Computed values

Formula & Case & Method & Remark & Mean polar displacement of Mg along a [Å] & Mean polar displacement of Mg along b [Å] & Mean polar displacement of Mg along c [Å] & Ionic polarization from formal charges [μC/cm²] \\
\hline
rocksalt-structured MgO/BeO superlattice with (001) interfaces & alternating 5 and 1 cation layers, zero stress, space group P21, pseudocubic axes with a ≤ b & r2SCAN+rVV10 & not checked against measurements; functionals give different space groups & 0.000 & 0.048 & 0.000 & 18.2 \\